Calculated properties

Pb16Tm7LuSb8O48 (No. 5); r²SCANh; formation energy per atom: -2.09 eV per atom